amorphous Si3N4 with 4.3 NH2 and 4.3 NH per nm², reaction N-H* + HfCp2Me2 → N-Hf(C5H5)2Me* + CH4 (HfCp2Me2 = bis(cyclopentadienyl)dimethylhafnium), 1.16 nm² cell; r2SCAN+rVV10 (remark: not checked against measurements; its edge-sharing tetrahedra may be unusually reactive; one patch of a glass that a learned potential made; the slab has a lower form); energy of the adsorbed products relative to the separated reactants -2.01 eV; reaction energy including product desorption, relative to the separated reactants -1.81 eV; desorption energy of the gaseous by-product 0.20 eV
hydroxylated anatase TiO₂(001), OH_t density = 4.7 nm⁻² (t = terminal), reaction O-H* + Hf(NMe2)4 → O-Hf(NMe2)3* + HNMe2 (first ligand exchange), lateral cell area of 1.28 nm²; rev-vdW-DF2//r2SCAN+rVV10 (remark: not checked against measurements; charge probably enters the slab's conduction band, so it's sensitive to the k-mesh and method); reaction energy at the most stable site found, from separated reactants to separated products -1.61 eV